## rhombohedral BN, -1% uniaxial strain along [11-20]
r2SCAN+rVV10 results
energy relative to the unstrained cell: 2.568 meV/atom
uniaxial stress, positive in tension: -9.111 GPa

## Nb4Rh4Bi3Sb (P-43m)
PET-OMat-S (machine-learned potential) results
volume: 21.2 Å³/atom

## ZrAu2In (Pmmm)
DFT (PBEsol) results
remark: without LO-TO splitting
highest zone-center phonon frequency: 175 cm-1

## PdIn (Pnma)
DFT (r2SCAN) results
density of states within about 0.2 eV of the Fermi level: 0.393 states/eV per atom